First-principles data

With optB88-vdW, we obtain for ordered Ta₀.₇₅Nb₀.₂₅C in I4/mmm, #139 (-2.25% [100] uniaxial strain) a calculated band gap of 0.00 eV. With PBE, we obtain for diamond (carbon) (+0.5% (001) biaxial strain) a density of 3.466 g/cm³, a mean distance to the nearest neighbour of 1.552 Å, a shortest distance from C to its first shell of neighbours of 1.552 Å, a longest distance from C to its first shell of neighbours of 1.552 Å and a strain normal to the (001) plane of -0.120 %. Measurements on unstrained C (diamond, Fd-3m) find a density of 3.52 g/cm³ (CVD).